DFT results

hybrid DFT (HSE06) predicts that V_As near the Al2O3/As-terminated In0.5Ga0.5As(001) interface (3.8 Å into the In0.5Ga0.5As from interface 1, the upper As-terminated (001) face of In0.5Ga0.5As against Al2O3, at a site bonded to 2 Ga + 2 In) (remark: one site in one model; a metastable level; the defect moves or rebonds away from this site; includes a wider rearrangement of the stack; not converged with the cell's size; this method missed its lab check; includes rebonding) has a trap energy E_T − E_v in In0.5Ga0.5As band-edge reference, vertical transition -2 → -3 of 0.87 eV, an ionic relaxation energy in charge state -3 after a vertical transition from charge state -2 of 0.56 eV, a trap energy E_T − E_v in In0.5Ga0.5As band-edge reference, vertical transition -3 → -2 of 0.07 eV, an ionic relaxation energy in charge state -2 after a vertical transition from charge state -3 of 0.24 eV and a mass-weighted distortion ΔQ (-2/-3) of 37.3 amu^½ Å.